DFT results

Q: What does r2SCAN+rVV10 give for a wurtzite-phase Ga0.67Sc0.33N (0001) layer between two grounded Mo-terminated MoN (0001) contacts (8 cation planes thick, ordered alloy with zigzag chains of the rarer cation, NiAs-type MoN strained to fit the film, single domain) (remark: not checked against measurements; an interface reacted)?
A: The Pz(film center)/Pz(bulk) is 101 %.

Q: What does HSE06 ΔSCF on r2SCAN+rVV10 geometries give for a surface Si atom (bonded to 3 O, and to C of the adsorbate; 1.9 Å below the adsorbate-free surface's top heavy atom) beside reacted 3-hexyne (turned into C7H13 (with CH3 from the slab, on Si)) on amorphous SiO2 with 4.1 Si-CH3 per nm² (coverage 0.69 per nm²) (remark: its lab check passed, but had no case like this; one small patch, and a learned potential made the glass; other products may be lower)?
A: The Si 2p3/2 BE (vs. E_vac of the adsorbate-free surface, one-point calibration to experiment) is 107.25 eV and the Si 2p3/2 core-level shift with respect to the substrate line is -0.85 eV.

Task: estimate the PBE0-D3(BJ)//ωB97X-D3(BJ) result for gaseous RuOCl3 (name: trichlorooxoruthenium) (remark: not checked against measurements).
Answer: VIE 9.87 eV, IP_ad 9.67 eV, electron affinity at the fixed neutral geometry 3.36 eV, electron affinity (adiabatic) 3.73 eV and VDE (anion) 3.93 eV

Task: estimate the rev-vdW-DF2 result for substitutional Ga on one Si site 1.9 Å below the Si-terminated TaSi2(10-12) surface (remark: this method missed its lab check on pure metals).
Answer: energy change on replacing one silicon atom with gallium drawn from gaseous GaH3 less 3/2 H2, the removed atom going to solid silicon -0.75 eV and segregation energy ΔE_seg referenced to a like site 4.2 Å beneath the surface (negative values favour this site) 0.22 eV

Q: What does harmonic transition-state theory on rev-vdW-DF2 give for the dissociation step *Al(CH3)3 → *Al(CH3)2 + *CH3 on Br/Mo(110) with 5.3 Br atoms per nm² already on the surface (1.12 nm² cell) (remark: this method missed its lab check on clean surfaces' barriers; the layer rearranges into a higher form than its reference, and a lower one may exist; may be too fast, as any rise to the separated fragments isn't counted)?
A: The log10 of the reactive sticking probability at 300 °C, assuming no blocking by the layer is 0.0.

Q: What does r2SCAN with semicore states give for a Zn atom (bonded to 5 O at 1.98 to 2.34 Å) in amorphous In-Ga-Zn oxide (In:Ga:Zn = 1:3:6) (defect-free, quenched sample 2) (remark: such values missed their lab check; a learned potential made the glass)?
A: The ⁶⁷Zn quadrupolar coupling constant C_Q is -26.5 MHz.

Task: estimate the harmonic transition-state theory on RPBE//rev-vdW-DF2 result for Si2H6* decomposition to SiH3SiH2* + H* over Ni/Si-terminated NiSi(111) with 2.6 atoms/nm² of predeposited silicon (1.16 nm² cell) (remark: the reactant is unbound in this method, so this means little).
Answer: log10 k_fwd (s⁻¹) at 200 °C 6.5, log10 k_fwd (s⁻¹) at 300 °C 7.3 and log10 k_fwd (s⁻¹) at 400 °C 7.9

Q: What does DD-PBE0 on HSE06 geometries give for the (Ti_{Si}–v_{Si}) defect complex in 4H-CSi (4H polytype, charge -2, spin 1, on the hexagonal site of Si and the quasi-cubic site of Si, about Cs symmetry, nucleus: Si with 4 C at 1.83 to 1.91 Å, 1.83 Å from the atom with the most spin, mean of 2 alike, the 3rd highest in isotropic coupling's size of 3 such) (remark: the isotropic part lacks core polarization)?
A: The isotropic hyperfine interaction with the ²⁹Si nucleus is 10.1 MHz and the anisotropic ²⁹Si hyperfine constant b (A∥ = a + 2b) is -0.48 MHz.

Task: estimate the RPBE ΔSCF on r2SCAN+rVV10 geometries result for a surface Ta atom (bonded to 5 N, and to O of the adsorbate; 0.6 Å below the adsorbate-free surface's top heavy atom; one of 2 alike) beside intact adsorbed HCOOH on bare cubic TaN(100), distorted (coverage 0.65 per nm²) (remark: its lab check passed, but had no case like this; the thin slab distorts; the surface is metastable, as it has a lower form; the slab is probably too thin, so it may be 0.4 eV off; its calibration, in a metal, may not carry over; at best metastable, as a reacted form is lower).
Answer: Ta 4f7/2 BE (vs. EF, one-point calibration to experiment) 23.74 eV

Q: What does hybrid DFT (HSE06) give for C on O's site in HfZrO4 in Pc (polar orthorhombic phase, Hf and Zr in alternate (001) planes, charge -1, spin 1/2, on the O site with 2 Hf and 2 Zr at a mean 2.19 Å, about C1 symmetry, nucleus: O with 2 Zr at 2.13 to 2.25 Å and 2 Hf at 2.15 to 2.27 Å, 2.53 Å from the atom with the most spin) (remark: this charge is never the stable one)?
A: The ¹⁷O A_iso is -33.3 MHz, the oxygen-17 anisotropic hyperfine constant b, defined by A∥ = a + 2b is -10.3 MHz, the quadrupolar coupling constant χ of oxygen-17 is -1.19 MHz, the asymmetry parameter η is 0.86, the ∫(ρ↑ − ρ↓) dV over the atom's Voronoi cell is 0.066 electrons and the PAW-sphere s spin population of the atom is 0.004 electrons.

Task: estimate the harmonic transition-state theory on optB88-vdW//rev-vdW-DF2 result for the surface reaction CH3C(CH3)N(ads) + O(ads) → CH3C(CH2)N(ads) + OH(ads) on Ni(111) (remark: the same calculation in rev-vdW-DF2 missed its lab check on barriers).
Answer: log10 of the forward rate constant in site⁻¹ s⁻¹ at 200 °C and unit coverages 3.2, log10 of the forward rate constant in site⁻¹ s⁻¹ at 300 °C and unit coverages 4.9, log10 of the forward rate constant in site⁻¹ s⁻¹ at 400 °C and unit coverages 6.0 and common logarithm of the rate constant of the back reaction in s⁻¹ per site, at 300 °C and unit coverages 8.4

Task: estimate the binary-encounter-Bethe (BEB) theory on Hartree-Fock orbitals with an ωB97M-V threshold result for gaseous Cl2 (name: chlorine) (remark: not checked against measurements).
Answer: E(σ_max) for electron-impact ionization 71 eV

Q: What does ωB97M-V/C-PCM//B3LYP-D4 give for the reaction of the OH⁻ anion with Si(CH3)2(NH2)–NHSiH3 (model compound for SiCN) that cleaves the Si–N linkage in water (3 further explicit waters, etchant at 1 mol/L, associative path) (remark: this method missed its lab check)?
A: The G(reactant complex) − G(separated reactants) at 25 °C is 38.0 kJ mol⁻¹, the Gibbs energy of activation Δ‡G for TS1 measured from the isolated reactants (formation of the Si-O bond, 25 °C) is 74.9 kJ mol⁻¹, the free energy ΔG of the reaction intermediate referenced to infinitely separated reactants (adduct, 25 °C) is 64.7 kJ mol⁻¹, the ΔG‡ of the second TS (Si–N scission with H transfer, 25 °C) measured from the separated reactants is 92.1 kJ mol⁻¹ and the G(product complex) − G(separated reactants) at 25 °C is -9.4 kJ mol⁻¹.

Q: What does r2SCAN-D4/SMD//B3LYP-D4 give for the aqueous cleavage of the Si-O bond of Si(CH3)(OH)2-OSiH3 (a cluster model of a low-k organosilicate) by water (helped by H3PO4) (3 further explicit waters, etchant at 1 mol/L, associative path) (remark: this method missed its lab check)?
A: The G(reactant complex) − G(separated reactants) at 25 °C is 9.4 kJ mol⁻¹, the Gibbs energy of activation Δ‡G for TS1 measured from the isolated reactants (formation of the Si-O bond, 25 °C) is 79.5 kJ mol⁻¹, the free energy ΔG of the reaction intermediate referenced to infinitely separated reactants (adduct, 25 °C) is 77.5 kJ mol⁻¹, the G(TS2) − ΣG(isolated reactants) for Si–O bond breaking with 2 H transfers at 25 °C is 88.9 kJ mol⁻¹ and the G(product complex) − G(separated reactants) at 25 °C is 29.0 kJ mol⁻¹.

Task: estimate the HSE06-D3(BJ)//r2SCAN+rVV10 result for the reaction ZrI2* + F* + HI(g) → ZrI3* + HF(g) at a top Zr atom (originally bonded to 6 F) on ZrF4 (β polymorph), (100) surface (1.54 nm² cell) (remark: not checked against measurements).
Answer: reaction energy ΔE for taking up the ligand 1.08 eV

Task: estimate the CCSD(T)//ωB97X-D3(BJ) result for the gas-phase ion-pair formation e⁻ + AlMePh → AlMe⁺ + Ph⁻ + e⁻ (remark: not checked against measurements).
Answer: thermochemical reaction threshold ΔE(0 K) 9.05 eV

Q: What does B2GP-PLYP-D3(BJ)//ωB97X-D3(BJ) give for the gas-phase dissociative ionization e⁻ + SiCpF → SiCp + F⁺ + 2 e⁻ (remark: not checked against measurements)?
A: The thermochemical reaction threshold ΔE(0 K) is 23.66 eV.

Q: What does LAK ΔSCF on r2SCAN geometries give for a Ga atom (neighbours O at 1.79, 1.84, 1.85 and 1.91 Å; nearest metal In at 2.98 Å) in amorphous In-Ga-O with In:Ga = 3:1 (defect-free, quenched sample 2) (remark: not checked against measurements; a learned potential made the glass)?
A: The EB(Ga 2p) − ⟨EB(Ga 2p, defect-free film)⟩ is -0.19 eV.

Task: estimate the HSE06-D3(BJ)//r2SCAN+rVV10 result for the reaction Si-H* + TiCl4 → Si-TiCl3* + HCl (ligand exchange on a hydrogen-ended surface) on H-terminated Si0.5Ge0.5(100)-(2×1) with one H per dimer atom (1.22 nm² cell) (remark: not checked against measurements; one random arrangement of the alloy).
Answer: adsorption energy before reaction (negative if bound) -0.61 eV, reaction energy ΔE, separated reactants → separated products 0.72 eV, reaction energy excluding product desorption (separated reactants to adsorbed products) 0.52 eV and E_des of the gaseous product 0.19 eV

Q: What does transition-state theory on r2SCAN+rVV10 give for the reaction Ru(tmm)(CO)3 → Ru(tmm)(CO)2* + CO (Ru(tmm)(CO)3 = tricarbonyl(trimethylenemethane)ruthenium) at a full inhibitor layer of bis(dimethylamino)dimethylsilane (bound by SiMe2(NMe2)2 + H* → SiC4H12N* + C2H7N; 2.0 per nm²) on OH- and NH-terminated β-Si3N4(0001) (6.0 OH/nm², 6.0 NH/nm²) (1.50 nm² cell, gas at 10 Pa) (remark: not checked against measurements; from a constrained structure, not a true saddle; the final products' energy is unknown; the slab has a lower form; with estimated vibrations)?
A: The log10 of the net rate per site in s⁻¹ at 150 °C, for this reaction in the absence of competing ones is -38.8, the log10 of the net rate per site in s⁻¹ at 250 °C, for this reaction in the absence of competing ones is -31.4 and the log10 of the net rate per site in s⁻¹ at 350 °C, for this reaction in the absence of competing ones is -26.4.

Q: What does B2GP-PLYP-D3(BJ)//ωB97X-D3(BJ) give for the gas-phase dissociative electron attachment e⁻ + SnFI2 → SnI2 + F⁻ (remark: not checked against measurements)?
A: The thermochemical reaction threshold ΔE(0 K) is -0.29 eV.

Task: estimate the transition-state theory on PBEsol result for a cobalt adatom on titanium (0001) (remark: the same calculation in r2SCAN+rVV10 missed its lab check on barriers; the program warned about an electronic state; functionals disagree on its spin).
Answer: single-path hopping rate in the most favorable direction at 25 °C 6.2e+07 s⁻¹, single-path hopping rate in the most favorable direction at 100 °C 5.4e+08 s⁻¹, single-path hopping rate in the most favorable direction at 250 °C 6.4e+09 s⁻¹ and single-path hopping rate in the most favorable direction at 400 °C 2.5e+10 s⁻¹

Task: estimate the HSE06 + Boltzmann transport with a constant mean free path result for hexagonal CaHgSn in P63mc (r2SCAN structure) (remark: the same calculation in r2SCAN missed its lab check; a component's sign depends on the scattering that is assumed; so anisotropic that a polycrystal's value can lie far from the mean).
Answer: ordinary low-field Hall coefficient RH for B ∥ a at 295 K (negative for electrons) -48.9 ×10⁻¹⁰ m³/C, ordinary Hall coefficient R0 in the low-field limit (T = 295 K, H ∥ c, negative for electrons) -58.1 ×10⁻¹⁰ m³/C and orientation-averaged normal Hall coefficient at 295 K (low field, negative for n-type conduction) -52.0 ×10⁻¹⁰ m³/C

Q: What does scalar-relativistic r2SCAN give for an isolated pair of neutral K and Os atoms (lowest electronic state found, spin-unrestricted)?
A: The expectation value of the S² operator with the atoms 2.2 Å apart is 3.80 and the expectation value of the S² operator with the atoms 2.4 Å apart is 3.80.

Task: estimate the HSE06 on r2SCAN geometries result for Cu diffusing interstitially in hexagonal B2Zr in P6/mmm (remark: not checked against measurements; a hybrid on so coarse a k-mesh is unreliable in a metal).
Answer: Em in the (001) plane 2.53 eV

Q: What does r2SCAN+rVV10 give for a Cl atom (bonded to B; one of 3 alike) of intact adsorbed BCl3 on Si(100)-(2×1) with one NH2 and one H coadsorbed on each dimer in a non-alternating arrangement along the row (coverage 0.85 per nm²)?
A: The bonded Cl–B distance is 1.85 Å and the vertical distance above the highest heavy atom of the adsorbate-free surface is 0.2 Å.

Task: estimate the DD-RSH-CAM result for the Sn_{Te} defect in 2H-MoTe2 (remark: a charge may not be stable).
Answer: emission bandwidth at 300 K for hole capture by a center of charge -1 0.29 eV

Task: estimate the ωB97M-V//ωB97X-D3(BJ) result for the gas-phase dissociation MgCp2⁻ → MgCp⁻ + Cp (remark: not checked against measurements; the ion is at best metastable).
Answer: dissociation energy D_0 2.06 eV

Task: estimate the r2SCAN+rVV10 result for single Sc atom on freestanding pristine monolayer 1H-MoTe2 (remark: not checked against measurements; a trap on the path costs more to leave; assumes that the spin changes freely).
Answer: Eb for penetration through the sheet, from the landing site 0.70 eV

Q: What does r2SCAN+rVV10 with HSE06 band edges give for the Mo_{B} defect in h-BN?
A: The maximum stable charge state is 2 e.

Q: What does transition-state theory on r2SCAN-D4//PBE0-D3(BJ) give for the gas-phase reaction Zr(iPr)Cl3 → ZrHCl3 + propene (remark: not checked against measurements; the saddle lies below the separated products)?
A: The log10 of the first-order rate coefficient at the high-pressure limit, in s⁻¹, at 200 °C is -0.1, the log10 of the first-order rate coefficient at the high-pressure limit, in s⁻¹, at 300 °C is 2.2 and the log10 of the first-order rate coefficient at the high-pressure limit, in s⁻¹, at 400 °C is 3.8.

Q: What does HSE06 on r2SCAN+rVV10 geometries give for tetragonal HfO2 in P42/nmc with Gd at 12.5% and Ce at 6.25% of the cation sites and O vacancies at 3.12% of the O sites for charge neutrality (stress-free, one quasi-random Hf26Gd4Ce2O62 cell) (remark: not checked against measurements; the tetragonal cell is distorted, and is tetragonal only on average; 4f levels left out)?
A: The calculated band gap (counting any defect levels) is 3.52 eV.